Calculated properties

In3Al2N2As3 (R3m) by DFT-HSE06 -> average DOS within approximately ±0.2 eV of the Fermi level 0.058 states/eV per atom
Ti2Ru3Al (P4/mmm), +2.4% biaxial strain in the (001) plane by MS-B86bl -> average DOS within approximately ±0.2 eV of the Fermi level 0.461 states/eV per atom, strain energy 20.67 meV atom⁻¹, ⟨σ_∥⟩ (tension positive) 10.27 GPa
Rh4AgLi (Pmmm), +2.4% shear strain between [010] and [001] by DFT-PBEsol -> average DOS within approximately ±0.2 eV of the Fermi level 1.178 states/eV per atom, strain energy 2.501 meV atom⁻¹, τ 2.445 GPa
NbW2C2 (R-3m) by DFT-PBEsol -> average DOS within approximately ±0.2 eV of the Fermi level 0.406 states/eV per atom, Hill-averaged shear modulus G_H 166.4 GPa, Young's modulus (Voigt–Reuss–Hill average) 427.5 GPa, elastic stiffness coefficient c11 577.5 GPa, elastic stiffness coefficient c12 184.1 GPa, elastic stiffness coefficient c13 224.5 GPa